Calculated properties

Compound; Symmetry; Method; Bulk modulus [GPa]
In4CuPd; I422, tetragonal; PBEsol; 88